Relaxed structures from a DFT study of CH3O adsorbed on Mo(321) precovered with 2.4 (Cp) per nm²

They can include metastable forms and reference structures, such as a clean host or a free molecule. Learned potentials proposed many of the starting structures, and made any amorphous part.

A slab (C21H23Mo99O), relaxed in rev-vdW-DF2 with the first 45 atoms held:
144
Lattice="13.6343 0 0 -5.9991 12.2436 0 0 0 25" pbc="T T F"
Mo 0 0 6
Mo 2.363 1.36 6
Mo 4.727 2.721 6
Mo 7.09 4.081 6
Mo 9.453 5.442 6
Mo -1.818 6.802 6
Mo 0.545 8.162 6
Mo 2.909 9.523 6
Mo 5.272 10.883 6
Mo 9.271 0.291 6.841
Mo 11.635 1.652 6.841
Mo 0.364 3.012 6.841
Mo 2.727 4.373 6.841
Mo 5.09 5.733 6.841
Mo 7.453 7.093 6.841
Mo -3.818 8.454 6.841
Mo -1.454 9.814 6.841
Mo 0.909 11.175 6.841
Mo 4.908 0.583 7.683
Mo 7.272 1.943 7.683
Mo 9.635 3.304 7.683
Mo -1.636 4.664 7.683
Mo 0.727 6.025 7.683
Mo 3.09 7.385 7.683
Mo 5.454 8.745 7.683
Mo 7.817 10.106 7.683
Mo -3.454 11.466 7.683
Mo 0.545 0.875 8.525
Mo 2.909 2.235 8.525
Mo 5.272 3.595 8.525
Mo 7.635 4.956 8.525
Mo 9.998 6.316 8.525
Mo -1.272 7.677 8.525
Mo 1.091 9.037 8.525
Mo 3.454 10.397 8.525
Mo 5.817 11.758 8.525
Mo 9.817 1.166 9.366
Mo 12.18 2.526 9.366
Mo 0.909 3.887 9.366
Mo 3.272 5.247 9.366
Mo 5.636 6.608 9.366
Mo 7.999 7.968 9.366
Mo -3.272 9.328 9.366
Mo -0.909 10.689 9.366
Mo 1.454 12.049 9.366
Mo 3.086 0.12 10.221
Mo 5.461 1.478 10.228
Mo 7.815 2.832 10.227
Mo 10.175 4.198 10.216
Mo -1.095 5.562 10.218
Mo 1.266 6.921 10.223
Mo 3.637 8.276 10.224
Mo 5.998 9.633 10.22
Mo -5.273 11.005 10.205
Mo 8.205 5.85 11.043
Mo 4.019 11.298 11.032
Mo 12.386 0.408 11.066
Mo 1.108 1.778 11.08
Mo 3.483 3.136 11.061
Mo 5.845 4.507 11.067
Mo -3.067 7.212 11.065
Mo -0.716 8.581 11.082
Mo 1.666 9.939 11.07
Mo 7.989 0.678 11.924
Mo 10.359 2.049 11.868
Mo -0.928 3.412 11.872
Mo 1.451 4.78 11.874
Mo 3.779 6.123 11.885
Mo 6.183 7.483 11.893
Mo 8.542 8.849 11.863
Mo -2.744 10.222 11.867
Mo -0.369 11.581 11.882
Mo 10.743 5.049 12.749
Mo 4.208 9.121 12.75
Mo 6.569 10.467 12.739
Mo 3.685 0.971 12.758
Mo 6.029 2.338 12.769
Mo 8.383 3.709 12.767
Mo -0.507 6.415 12.78
Mo 1.834 7.775 12.763
Mo -4.734 11.865 12.795
Mo 1.631 2.654 13.437
Mo 3.971 3.988 13.44
Mo 2.144 10.767 13.443
Mo 6.303 5.36 13.454
Mo 8.694 6.761 13.538
Mo -0.195 9.469 13.453
Mo 4.537 12.168 13.525
Mo 12.868 1.237 13.568
Mo -2.593 8.056 13.55
Mo -0.336 4.268 14.196
Mo -2.171 11.089 14.19
Mo 8.599 1.51 14.3
Mo 10.917 2.942 14.281
Mo 4.392 6.988 14.305
Mo -4.551 9.747 14.305
Mo 6.775 8.332 14.367
Mo 6.139 0.183 14.49
Mo 1.97 5.604 14.475
C 11.757 0.281 15.564
C 9.913 7.074 15.588
C 10.276 0.351 15.797
H 10.431 6.146 15.835
C 8.445 7.193 15.841
H 6.301 11.614 15.829
C 12.314 1.598 15.922
O 5.351 7.985 15.9
C -3.121 8.381 15.906
H 4.485 2.232 15.961
H 4.059 9.612 16.091
C 5.142 1.401 16.2
H -0.281 1.726 16.235
C 9.991 1.756 16.232
H -0.247 6.869 16.222
H -2.073 8.501 16.195
C 4.734 0.027 16.334
C 8.203 8.604 16.277
H 3.827 11.757 16.338
C 6.544 1.472 16.444
C 11.256 2.449 16.417
C 0.91 4.949 16.44
C 0.711 6.371 16.352
H 7.937 6.368 16.351
C 1.973 7.005 16.433
H 2.137 8.078 16.38
C -4.143 9.272 16.417
H -2.314 11.942 16.432
H 7.112 2.402 16.485
H 0.121 4.206 16.631
C 2.322 4.72 16.606
C 2.977 5.99 16.59
C 4.75 9 16.702
C -0.099 11.509 16.698
C 7.006 0.148 16.755
H 2.794 3.757 16.779
H 4.034 6.15 16.81
H 9.163 2.01 16.901
H -0.072 10.442 16.902
H 7.401 8.858 16.972
H 2.014 12.112 17.046
H 11.396 3.304 17.081
H 5.525 9.665 17.121
H -3.958 10.104 17.098
H 4.202 8.533 17.538

A slab (C21H23Mo99O), relaxed in rev-vdW-DF2 with the first 45 atoms held:
144
Lattice="13.6343 0 0 -5.9991 12.2436 0 0 0 25" pbc="T T F"
Mo 0 0 6
Mo 2.363 1.36 6
Mo 4.727 2.721 6
Mo 7.09 4.081 6
Mo 9.453 5.442 6
Mo -1.818 6.802 6
Mo 0.545 8.162 6
Mo 2.909 9.523 6
Mo 5.272 10.883 6
Mo 9.271 0.291 6.841
Mo 11.635 1.652 6.841
Mo 0.364 3.012 6.841
Mo 2.727 4.373 6.841
Mo 5.09 5.733 6.841
Mo 7.453 7.093 6.841
Mo -3.818 8.454 6.841
Mo -1.454 9.814 6.841
Mo 0.909 11.175 6.841
Mo 4.908 0.583 7.683
Mo 7.272 1.943 7.683
Mo 9.635 3.304 7.683
Mo -1.636 4.664 7.683
Mo 0.727 6.025 7.683
Mo 3.09 7.385 7.683
Mo 5.454 8.745 7.683
Mo 7.817 10.106 7.683
Mo -3.454 11.466 7.683
Mo 0.545 0.875 8.525
Mo 2.909 2.235 8.525
Mo 5.272 3.595 8.525
Mo 7.635 4.956 8.525
Mo 9.998 6.316 8.525
Mo -1.272 7.677 8.525
Mo 1.091 9.037 8.525
Mo 3.454 10.397 8.525
Mo 5.817 11.758 8.525
Mo 9.817 1.166 9.366
Mo 12.18 2.526 9.366
Mo 0.909 3.887 9.366
Mo 3.272 5.247 9.366
Mo 5.636 6.608 9.366
Mo 7.999 7.968 9.366
Mo -3.272 9.328 9.366
Mo -0.909 10.689 9.366
Mo 1.454 12.049 9.366
Mo 3.094 0.106 10.222
Mo 5.46 1.47 10.214
Mo 7.822 2.847 10.207
Mo 10.18 4.203 10.214
Mo -1.094 5.563 10.247
Mo 1.261 6.907 10.228
Mo 3.626 8.279 10.215
Mo 5.993 9.638 10.213
Mo -5.281 10.995 10.214
Mo 3.477 3.126 11.029
Mo 1.663 9.933 11.037
Mo 12.37 0.409 11.067
Mo 1.121 1.768 11.058
Mo 5.839 4.492 11.069
Mo 8.205 5.859 11.085
Mo -3.059 7.218 11.065
Mo -0.715 8.588 11.08
Mo 4.025 11.298 11.064
Mo 8.001 0.687 11.862
Mo 10.354 2.081 11.884
Mo -0.91 3.393 11.851
Mo 1.47 4.753 11.88
Mo 3.814 6.127 11.866
Mo 6.161 7.498 11.868
Mo 8.545 8.864 11.885
Mo -2.772 10.218 11.873
Mo -0.366 11.567 11.891
Mo 3.677 0.955 12.739
Mo 6.027 2.301 12.739
Mo 1.836 7.809 12.75
Mo 4.196 9.137 12.743
Mo 8.348 3.704 12.782
Mo -0.5 6.436 12.828
Mo 6.58 10.484 12.773
Mo -4.717 11.855 12.763
Mo 10.773 5.051 12.856
Mo 12.891 1.251 13.431
Mo 8.646 6.741 13.439
Mo -0.214 9.475 13.443
Mo 1.617 2.585 13.48
Mo 3.976 4.019 13.531
Mo -2.584 8.069 13.478
Mo 2.151 10.857 13.542
Mo 6.307 5.322 13.583
Mo 4.508 12.155 13.554
Mo 6.735 8.36 14.217
Mo 8.555 1.621 14.293
Mo 10.884 2.981 14.289
Mo -0.225 4.091 14.294
Mo 2.071 5.567 14.306
Mo 4.364 7.032 14.277
Mo -2.155 11.071 14.299
Mo 6.231 0.176 14.373
Mo -4.579 9.686 14.49
C -1.833 6.392 14.913
C 10.888 5.195 15.237
H -2.285 7.367 15.336
C 5.136 4.364 15.608
C -0.527 6.109 15.575
C 3.358 11.182 15.6
H 9.921 5.466 15.694
C 3.651 4.447 15.814
H 0.194 6.911 15.768
C 1.888 11.32 15.841
C 9.97 0.235 15.92
H 5.672 3.45 15.875
H 3.863 10.249 15.857
O -1.201 12.062 15.898
C -1.866 4.24 16.023
C 5.697 5.674 15.967
H 3.53 1.465 16.094
H 11.021 0.354 16.195
C 3.369 5.862 16.223
H 6.821 11.048 16.155
C 7.661 0.496 16.267
H 3.162 3.627 16.348
C -0.616 4.909 16.344
H 6.735 5.801 16.282
C 7.762 10.531 16.323
H -4.415 12.209 16.34
C 8.961 1.145 16.416
C 4.642 6.545 16.427
C 7.928 9.108 16.449
H 1.374 10.508 16.365
C -4.599 11.141 16.417
H 7.119 8.388 16.646
C -3.621 10.109 16.625
C 4.201 0.833 16.706
H 11.349 3.518 16.741
C -4.304 8.855 16.658
H 2.514 6.122 16.863
H -3.859 7.888 16.875
H -2.565 10.255 16.857
H 6.863 0.764 16.961
H 4.981 1.479 17.146
H 9.153 1.974 17.098
H 0.076 4.607 17.132
H 4.78 7.406 17.083
H 3.634 0.364 17.528

A slab (C21H23Mo99O), relaxed in rev-vdW-DF2 with the first 45 atoms held:
144
Lattice="13.6343 0 0 -5.9991 12.2436 0 0 0 25" pbc="T T F"
Mo 0 0 6
Mo 2.363 1.36 6
Mo 4.727 2.721 6
Mo 7.09 4.081 6
Mo 9.453 5.442 6
Mo -1.818 6.802 6
Mo 0.545 8.162 6
Mo 2.909 9.523 6
Mo 5.272 10.883 6
Mo 9.271 0.291 6.841
Mo 11.635 1.652 6.841
Mo 0.364 3.012 6.841
Mo 2.727 4.373 6.841
Mo 5.09 5.733 6.841
Mo 7.453 7.093 6.841
Mo -3.818 8.454 6.841
Mo -1.454 9.814 6.841
Mo 0.909 11.175 6.841
Mo 4.908 0.583 7.683
Mo 7.272 1.943 7.683
Mo 9.635 3.304 7.683
Mo -1.636 4.664 7.683
Mo 0.727 6.025 7.683
Mo 3.09 7.385 7.683
Mo 5.454 8.745 7.683
Mo 7.817 10.106 7.683
Mo -3.454 11.466 7.683
Mo 0.545 0.875 8.525
Mo 2.909 2.235 8.525
Mo 5.272 3.595 8.525
Mo 7.635 4.956 8.525
Mo 9.998 6.316 8.525
Mo -1.272 7.677 8.525
Mo 1.091 9.037 8.525
Mo 3.454 10.397 8.525
Mo 5.817 11.758 8.525
Mo 9.817 1.166 9.366
Mo 12.18 2.526 9.366
Mo 0.909 3.887 9.366
Mo 3.272 5.247 9.366
Mo 5.636 6.608 9.366
Mo 7.999 7.968 9.366
Mo -3.272 9.328 9.366
Mo -0.909 10.689 9.366
Mo 1.454 12.049 9.366
Mo 3.086 0.12 10.22
Mo 5.461 1.478 10.228
Mo 7.815 2.833 10.227
Mo 10.175 4.198 10.216
Mo -1.095 5.563 10.218
Mo 1.266 6.921 10.224
Mo 3.636 8.276 10.224
Mo 5.998 9.633 10.219
Mo -5.273 11.005 10.205
Mo 8.205 5.85 11.043
Mo 4.019 11.298 11.032
Mo 12.386 0.408 11.067
Mo 1.109 1.778 11.08
Mo 3.483 3.136 11.061
Mo 5.845 4.508 11.067
Mo -3.067 7.213 11.065
Mo -0.716 8.581 11.082
Mo 1.666 9.938 11.07
Mo 7.989 0.678 11.924
Mo 10.359 2.049 11.867
Mo -0.927 3.413 11.873
Mo 1.452 4.78 11.873
Mo 3.778 6.123 11.886
Mo 6.182 7.483 11.892
Mo 8.542 8.849 11.863
Mo -2.745 10.221 11.867
Mo -0.369 11.581 11.882
Mo 10.743 5.05 12.749
Mo 4.207 9.121 12.748
Mo 6.569 10.467 12.739
Mo 3.686 0.97 12.759
Mo 6.03 2.338 12.77
Mo 8.383 3.71 12.766
Mo -0.507 6.415 12.78
Mo 1.834 7.774 12.764
Mo -4.734 11.864 12.795
Mo 1.632 2.652 13.436
Mo 3.971 3.988 13.441
Mo 2.144 10.767 13.442
Mo 6.302 5.361 13.455
Mo 8.694 6.762 13.538
Mo -0.195 9.469 13.454
Mo 4.537 12.168 13.526
Mo 12.868 1.236 13.568
Mo -2.594 8.056 13.551
Mo -0.337 4.265 14.196
Mo -2.169 11.088 14.19
Mo 8.601 1.508 14.299
Mo 10.917 2.944 14.278
Mo 4.392 6.986 14.305
Mo -4.551 9.747 14.305
Mo 6.775 8.336 14.365
Mo 6.141 0.182 14.492
Mo 1.968 5.599 14.475
C 11.753 0.285 15.566
C 9.909 7.074 15.589
C 10.272 0.36 15.797
H 10.426 6.144 15.835
C 8.441 7.194 15.841
H 6.295 11.619 15.834
C 12.312 1.602 15.923
O 5.347 8 15.894
C -3.124 8.38 15.907
H 4.435 2.188 15.961
H 4.062 9.636 16.051
C 5.115 1.377 16.205
H -0.283 1.726 16.237
C 9.989 1.767 16.229
H -2.075 8.499 16.195
H 7.931 6.369 16.349
H -0.321 6.718 16.259
C 8.199 8.604 16.277
H 3.821 11.768 16.341
C -1.255 12.234 16.336
C 6.513 1.486 16.45
C 11.256 2.456 16.416
C 0.671 6.285 16.369
C 1.889 7.003 16.424
H 1.986 8.084 16.357
C -4.146 9.271 16.418
H -2.295 11.878 16.443
H 7.06 2.428 16.484
C 0.966 4.88 16.462
H 0.234 4.085 16.649
C 2.392 4.745 16.602
C 2.962 6.056 16.568
C 4.731 9.018 16.68
C -0.068 11.505 16.698
C 7.012 0.175 16.757
H 2.929 3.818 16.779
H 4.005 6.285 16.79
H 9.158 2.026 16.893
H -0.011 10.438 16.9
H 7.396 8.86 16.97
H 11.398 3.312 17.077
H 5.499 9.675 17.123
H -3.961 10.103 17.099
H 2.026 12.167 17.053
H 4.155 8.555 17.499

A slab (C21H23Mo99O), relaxed in rev-vdW-DF2 with the first 45 atoms held:
144
Lattice="13.6343 0 0 -5.9991 12.2436 0 0 0 25" pbc="T T F"
Mo 0 0 6
Mo 2.363 1.36 6
Mo 4.727 2.721 6
Mo 7.09 4.081 6
Mo 9.453 5.442 6
Mo -1.818 6.802 6
Mo 0.545 8.162 6
Mo 2.909 9.523 6
Mo 5.272 10.883 6
Mo 9.271 0.291 6.841
Mo 11.635 1.652 6.841
Mo 0.364 3.012 6.841
Mo 2.727 4.373 6.841
Mo 5.09 5.733 6.841
Mo 7.453 7.093 6.841
Mo -3.818 8.454 6.841
Mo -1.454 9.814 6.841
Mo 0.909 11.175 6.841
Mo 4.908 0.583 7.683
Mo 7.272 1.943 7.683
Mo 9.635 3.304 7.683
Mo -1.636 4.664 7.683
Mo 0.727 6.025 7.683
Mo 3.09 7.385 7.683
Mo 5.454 8.745 7.683
Mo 7.817 10.106 7.683
Mo -3.454 11.466 7.683
Mo 0.545 0.875 8.525
Mo 2.909 2.235 8.525
Mo 5.272 3.595 8.525
Mo 7.635 4.956 8.525
Mo 9.998 6.316 8.525
Mo -1.272 7.677 8.525
Mo 1.091 9.037 8.525
Mo 3.454 10.397 8.525
Mo 5.817 11.758 8.525
Mo 9.817 1.166 9.366
Mo 12.18 2.526 9.366
Mo 0.909 3.887 9.366
Mo 3.272 5.247 9.366
Mo 5.636 6.608 9.366
Mo 7.999 7.968 9.366
Mo -3.272 9.328 9.366
Mo -0.909 10.689 9.366
Mo 1.454 12.049 9.366
Mo 3.083 0.102 10.228
Mo 5.453 1.486 10.206
Mo 7.813 2.844 10.21
Mo 10.171 4.196 10.243
Mo -1.103 5.54 10.228
Mo 1.265 6.92 10.202
Mo 3.639 8.282 10.209
Mo 6.001 9.641 10.217
Mo -5.277 10.993 10.244
Mo -0.694 8.564 11.029
Mo 12.39 0.407 11.062
Mo 1.094 1.758 11.052
Mo 3.477 3.126 11.058
Mo 5.839 4.505 11.08
Mo 8.204 5.862 11.065
Mo -3.076 7.208 11.073
Mo 1.663 9.942 11.065
Mo 4.021 11.299 11.079
Mo 3.794 6.135 11.841
Mo 8.533 8.861 11.845
Mo 7.977 0.727 11.876
Mo 10.355 2.042 11.858
Mo -0.903 3.414 11.869
Mo 1.452 4.764 11.852
Mo 6.169 7.517 11.912
Mo -2.704 10.192 11.868
Mo -0.36 11.567 11.862
Mo 3.668 0.977 12.72
Mo -0.502 6.438 12.743
Mo 1.856 7.763 12.735
Mo 5.989 2.356 12.766
Mo 10.77 5.054 12.84
Mo 4.183 9.118 12.773
Mo 8.399 3.692 12.852
Mo 6.585 10.473 12.893
Mo -4.652 11.871 12.853
Mo 4.445 12.143 13.439
Mo 12.851 1.242 13.473
Mo 1.641 2.702 13.512
Mo 6.241 5.396 13.453
Mo 8.671 6.697 13.481
Mo -2.54 8.06 13.453
Mo -0.188 9.484 13.537
Mo 3.959 4.003 13.572
Mo 2.138 10.79 13.572
Mo 6.185 0.271 14.284
Mo 8.499 1.622 14.298
Mo 11.005 2.774 14.315
Mo -0.278 4.192 14.296
Mo 2.032 5.697 14.273
Mo 4.363 7.063 14.331
Mo -4.402 9.538 14.272
Mo -2.08 10.993 14.322
Mo 6.688 8.4 14.397
C 9.336 5.026 14.913
C 7.593 11.847 14.9
C 8.45 3.814 15.234
H 13.079 0.553 15.34
H 8.825 5.991 15.333
C 6.756 10.622 15.292
C -4.687 11.632 15.474
H 2.001 0.22 15.649
C 2.805 3.031 15.597
C 10.637 4.784 15.592
C 0.98 9.837 15.61
H 7.471 4.073 15.673
C 1.318 3.095 15.795
H -2.295 5.6 15.781
C -0.508 9.921 15.819
H 5.804 10.891 15.777
H 3.352 2.125 15.871
H 1.504 8.922 15.896
C 9.342 2.881 16.033
C 3.352 4.345 15.965
O 5.291 7.903 15.972
C 1.537 11.15 15.962
C 7.708 9.726 16.056
C 1.02 4.513 16.199
C -0.79 11.34 16.229
H 0.845 2.269 16.338
H 4.386 4.49 16.284
C -4.674 10.438 16.274
H 2.577 11.3 16.259
C 10.578 3.581 16.357
C 2.287 5.208 16.42
H -0.984 9.094 16.355
H 4.114 9.575 16.407
C 0.488 12.025 16.426
H 8.93 2.163 16.759
H 0.156 4.764 16.831
H 7.378 9.011 16.816
C 4.615 8.731 16.915
H -1.634 11.591 16.888
H 6.636 0.629 17.097
H 2.42 6.052 17.099
H -3.965 10.226 17.075
H 11.265 3.305 17.158
H 3.858 8.136 17.452
H 5.336 9.127 17.651
